DFT results

| compound | symmetry | system | theory | result |
|---|---|---|---|---|
| Cd2SeTe | R3m | +1.5% biaxial strain in the (0001) plane | PBEsol | perpendicular strain ε_⊥ along the (0001) normal -1.288 % |
| SnSiGe2 | #160 | - | PBE | atomic volume 25.8 Å³/atom |